Computed values

compound  system  method  remark  energy referenced to the wurtzite film [meV per formula unit]
layered hexagonal (held flat) AlN with Gd on 16.7% of the cation sites  clamped to the wurtzite phase's (0001) plane at +2% biaxial strain, one quasi-random Al40Gd8N48 cell  HSE06 on r2SCAN+rVV10 geometries  not checked against measurements  308.9
layered hexagonal (held flat) ZnO  clamped to the wurtzite phase's (0001) plane at +2% biaxial strain  r2SCAN meta-GGA  not checked against measurements  154.7